Calculated properties

| compound | space group | case | method | remark | result |
|---|---|---|---|---|---|
| monoclinic PtNi3 (001) surface | #15 | 5.5 Å film | PBE | - | density of states within about 0.2 eV of the Fermi level 1.621 states/eV per atom; spin polarisation near the Fermi level -74.92 %; largest spin moment on one atom 0.849 μB |
| HfCoSi | F-43m | (110) surface, 8.2 Å film | PET-OMat-S (machine-learned potential) | - | surface energy 1.6 J/m² |
| Hg6SeTe5 | Cm | (010) surface, 20.5 Å film | PBEsol | - | surface energy 0.2 J/m² |
| Li2Fe2CS | P4mm | N substituting for C, 1 in 4 | LAK | doubtful: it includes the strain energy of another functional's geometry | substitution energy -0.6 eV |
| trigonal ordered WS0.75Se1.25 | #156 | substitutional Bi impurity at the Se site (site 3 of 5), 1 in 15 | r2SCAN+D3(BJ) | - | calculated widest gap near the Fermi level 0.508 eV; calculated gap between filled and empty levels 0.000 eV |
| monoclinic ordered Ge0.5Si2.5N4 | #6 | - | PET-OMAD-S (machine-learned potential) | - | formation energy -1.1 eV per atom |
| rhombohedral SnGeSeTe | #160 | - | PBE | - | calculated band gap 0.4 eV |
| rhombohedral Hf2CN | #166 | substitutional Ti impurity at the Hf site, 25% Ti | PBEsol | - | lattice constant a 3.179 Å; lattice constant c 15.50 Å; mean distance from the doped site to its 6 nearest neighbours 2.197 Å; change in volume per atom -4.441 % |
| Ba2HfZrO6 | P4/mmm | Na substituting for Ba, 1 in 6 | PET-OMat-S (machine-learned potential) | - | substitution energy 4.1 eV |
| rutile VO2 | P42/mnm | (001) surface, 7.0 Å film | HSE06 | doubtful | largest spin moment on one atom 1.020 μB |
| triclinic AlGa5P2As4 | #1 | - | r2SCAN | doubtful: it includes the strain energy of another functional's geometry | formation energy -0.5 eV per atom |
| trigonal InGaBAs3 (11-20) surface | #156 | 5.8 Å film | PBEsol | - | electron affinity 4.3 eV |